First-principles data

free-standing (010) slab of nonpolar orthorhombic (Pbcn) ZrO₂ with 8 cation layers, indexed on a 5.0 × 5.6 × 5.2 Å cell, bare by one-shot HSE06 on r2SCAN+rVV10 orbitals and geometries (remark: not checked against measurements; the Pbcn crystal isn't quite a minimum; the film left that phase as it relaxed, and what it became depends on the search) -> slab energy in excess of the bulk crystal divided by the total area of both surfaces 1.207 J/m², excess energy over the monoclinic bulk crystal (space group P21/c) 354.0 meV per cation